{"formula": "elementary step MoO(C₂H₄)F₃* + * → MoOF₃* + C₂H₄* on Mo(110)", "xc": "r2SCAN+rVV10//rev-vdW-DF2", "remark": "this method puts whole depositions too far uphill", "reaction energy for separately adsorbed reactants and products [eV]": -0.45}
{"formula": "amorphous Al2O3 with 7.2 OH per nm²", "case": "reaction O-H* + MoO2Cl2 → O-MoO2Cl* + HCl at a full inhibitor layer of butylamine (bound by BuNH2 + OH* → C4H10N* + H2O; 3.6 per nm²), 1.11 nm² cell", "xc": "r2SCAN+rVV10", "remark": "not checked against measurements; one patch of a glass that a learned potential made; the separated products may be too high; the slab has a lower form", "ΔE_rxn (separated reactants → separated products) [eV]": -0.29}
{"formula": "Si(111), with one Cl on each top Si atom", "case": "etch step (*Si)SiCl3 + *Si-Cl → *Si-*Si + SiCl4(g), where the two that stay were already bonded before the step (SiCl4 leaving, with a neighbour's Cl; once the site has reacted with 2 HCl), 1.15 nm² cell", "xc": "r2SCAN+rVV10", "remark": "this method missed its lab check on desorption; includes the strain of a crowded layer", "reaction energy to the separated products [eV]": 0.02}
{"formula": "NiAl(110) with 4.3 Cl per nm² on its terrace", "case": "etch step *NiCl + *Cl → NiCl2(g) (the Ni is an adatom, and takes Cl from the terrace), 0.92 nm² cell", "xc": "r2SCAN+rVV10", "remark": "not checked against measurements; the product is barely a minimum", "ΔE to the adsorbed final state, prior to desorption [eV]": 0.03}
{"formula": "otherwise H-covered GaN(0001)", "case": "reaction CH3* + H* → CH4(g) (recombinative desorption) at two neighbouring top atoms (Ga-CH3 and Ga-H), H on three top atoms in four, 1.05 nm² cell", "xc": "HSE06-D3(BJ)//r2SCAN+rVV10", "remark": "not checked against measurements", "reaction energy to the separated products [eV]": 2.28, "energy change of reaction up to the adsorbed products [eV]": 2.08, "desorption energy of the gaseous product [eV]": 0.20}
{"formula": "reaction SiClI(a) → SiI(a) + Cl(a) on PtSi(011), Si termination, b < a < c axis convention", "xc": "optB88-vdW//rev-vdW-DF2", "remark": "not checked against measurements", "reaction energy for separately adsorbed reactants and products [eV]": -0.47}
{"formula": "CH₃NC(CH₃)NCH* ⟶ CH₃NC(CH₃)N* + CH* dissociation on the mixed Ru/Si-terminated (110) facet of RuSi (CsCl type)", "xc": "r2SCAN+rVV10//rev-vdW-DF2", "remark": "not checked against measurements", "reaction energy for separately adsorbed reactants and products [eV]": 0.04}
{"formula": "the reaction BH* → B* + H* on Ru(10-15)", "xc": "r2SCAN+rVV10//rev-vdW-DF2", "remark": "not checked against measurements", "reaction energy for separately adsorbed reactants and products [eV]": -0.33}
{"formula": "surface decomposition of SiF₂I₂* to SiF₂I* + I* on the Si termination of TiSi₂(111) in the C54 phase", "xc": "RPBE//rev-vdW-DF2", "remark": "not checked against measurements", "reaction energy for separately adsorbed reactants and products [eV]": -0.81}
{"formula": "splitting of surface-bound C₂H₆ into 2 surface-bound CH₃ fragments on aluminum-terminated Al₃Ta(110)", "xc": "rev-vdW-DF2", "remark": "not checked against measurements", "reaction energy for separately adsorbed reactants and products [eV]": 0.16}
{"formula": "elementary step Rh(CO)₂* + * → Rh(CO)* + CO* on Rh(111)", "xc": "r2SCAN+rVV10//rev-vdW-DF2", "remark": "this method puts whole depositions too far uphill; the slab's lower magnetic state isn't used", "reaction energy for separately adsorbed reactants and products [eV]": 0.25}
{"formula": "amorphous SiCN:H with a hydrogen content of 39 at.% (simulation cell Si₃₆N₂₂C₂₈H₅₄)", "case": "reaction Si-CH3 + H2S → Si-SH + CH4 of one molecule with one Si-CH3 bond, at one 1.87 Å bond picked for a low product, with the attacked Si bonded to 2 N and 2 C, and the leaving C to 3 H and 1 Si at angles of 109°, 110° and 114° to the bond", "xc": "PBE0-D3(BJ) on r2SCAN+rVV10 geometries", "remark": "the same calculation in r2SCAN+rVV10 missed its lab check on reaction energies; the glass is a bond-switching model", "ΔEr (free gas + empty glass → reacted glass + free gaseous byproduct, < 0 if favorable) [eV]": -1.07}
{"formula": "otherwise H-covered 4H-SiC(000-1)", "case": "reaction SiHCl(g) → SiHCl* (addition to dangling bonds; the Si atom bridges the two sites) at two neighbouring top atoms (bare C and bare C), 0.98 nm² cell", "xc": "rev-vdW-DF2//r2SCAN+rVV10", "remark": "not checked against measurements", "reaction energy relative to the separated reactants [eV]": -4.67}
{"formula": "LaAlO₃ (amorphous)", "case": "reaction La-O + HF → La-F + H-O of one molecule with one La-O bond, lowest found in a search over such bonds", "xc": "PBE0-D3(BJ) on r2SCAN+rVV10 geometries", "remark": "the same calculation in r2SCAN+rVV10 missed its lab check on reaction energies; a learned potential made the glass; the search is unsure in glasses with a metal; the attacked bond doesn't fully break", "ΔE_rxn (vs. free molecule + empty glass, negative = favourable) [eV]": -2.56}
{"formula": "CH₂CNHCH₂* → CH₂CNHCH* + H* on Co/Si-terminated CoSi(100)", "xc": "optB88-vdW//rev-vdW-DF2", "remark": "not checked against measurements", "reaction energy for separately adsorbed reactants and products [eV]": 0.10}
{"formula": "methylated amorphous SiO₂ with 2.8 × 10¹⁴ Si-CH₃/cm² and 1.4 × 10¹⁴ OH/cm² (SiOCH model)", "case": "reaction O-H* + MoOCl4 → O-MoCl4(OH)*, 1.45 nm² cell", "xc": "rev-vdW-DF2//r2SCAN+rVV10", "remark": "not checked against measurements; one patch of a glass that a learned potential made; the slab may have a lower form", "energy change of reaction from isolated reactants to adsorbed products [eV]": 0.08}
{"formula": "CH₂C(O)CHCCH* → CH₂C(O)CHCC* + H* on the Sc/Si-terminated ScSi(010) surface (lattice constants c < a < b)", "xc": "RPBE//rev-vdW-DF2", "remark": "not checked against measurements", "reaction energy for separately adsorbed reactants and products [eV]": 0.19}
{"formula": "reaction Al(CH3CH(CH2)CH3)3F* + TiF3* → Al(CH3CH(CH2)CH3)2F* + Ti(CH3CH(CH2)CH3)F3* on Al-terminated γ-TiAl(110)", "xc": "rev-vdW-DF2", "remark": "this method puts whole depositions too far uphill", "reaction energy for separately adsorbed reactants and products [eV]": -0.80}
{"formula": "otherwise H-passivated Si(110) surface", "case": "reaction Br* + H* → HBr(g) (recombinative desorption) at two bonded surface atoms (Si-Br and Ge-H), 1.25 nm² cell", "xc": "HSE06-D3(BJ)//r2SCAN+rVV10 with a ωB97M-V cluster correction", "remark": "not checked against measurements", "reaction energy to the separated products [eV]": 2.82, "energy change of reaction up to the adsorbed products [eV]": 2.44, "desorption energy of the gaseous product [eV]": 0.39}
{"formula": "SiICH3(a) → SiCH3(a) + I(a) on the Si-terminated (112) face of the tetragonal polymorph of MoSi2", "xc": "optB88-vdW//rev-vdW-DF2", "remark": "not checked against measurements; the surface itself rearranges", "reaction energy for separately adsorbed reactants and products [eV]": -0.23}
{"formula": "reaction Ti(CH3CH(CH3)O)3(NH3)* → Ti(CH3CH(CH3)O)3(NH2)* + H* on N/Ti-terminated TiN(100)", "xc": "r2SCAN+rVV10//rev-vdW-DF2", "remark": "this method puts whole depositions too far uphill", "reaction energy for separately adsorbed reactants and products [eV]": -1.02}
{"formula": "a-Si₃N₄ with an areal density of 4.3 per nm² for NH₂ and 4.3 per nm² for NH", "case": "reaction N-H* + Ru(tmm)(CO)3 → N-Ru(CO)3(tmm·H)* (Ru(tmm)(CO)3 = tricarbonyl(trimethylenemethane)ruthenium) at a full inhibitor layer of butanoic acid (bound by nPrCOOH + NH2* → C4H7O2* + NH3; 4.3 per nm²), 1.16 nm² cell", "xc": "rev-vdW-DF2//r2SCAN+rVV10", "remark": "not checked against measurements; its edge-sharing tetrahedra may be unusually reactive; one patch of a glass that a learned potential made; the slab has a lower form", "energy change of reaction from isolated reactants to adsorbed products [eV]": 1.95}
{"formula": "Si(CH₃)₃(OC(CF₃)(CHC(CF₃)(O)))* dissociation to CH₃* + Si(CH₃)₂(OC(CF₃)(CHC(CF₃)(O)))* on the (111) facet of iridium", "xc": "optB88-vdW//rev-vdW-DF2", "remark": "not checked against measurements", "reaction energy for separately adsorbed reactants and products [eV]": -0.73}
{"formula": "dissociation of adsorbed SiHI₃ into SiI₃* and H* on Si-terminated NbSi₂(10-12)", "xc": "rev-vdW-DF2", "remark": "not checked against measurements; an adsorbate has partly split", "reaction energy for separately adsorbed reactants and products [eV]": -0.34}